Calculated properties

1,3-dimethylimidazol-2-ylidene adsorbed on amorphous SiO2 with 4.1 Si-CH3 per nm², molecular adsorbate, areal density 0.69 nm⁻²; rev-vdW-DF2//r²SCAN+rVV10 (remark: not checked against measurements; one small patch, and a learned potential made the glass); adsorbate binding energy Eb (more negative = stronger binding) -0.86 eV
Co(CO)3(NO) adsorbed on the clean NiAl(110) surface, molecular adsorbate, areal density 1.08 nm⁻²; vdW-DF2 (remark: the same calculation in r2SCAN+rVV10 missed its lab check); adsorbate binding energy Eb (more negative = stronger binding) -1.23 eV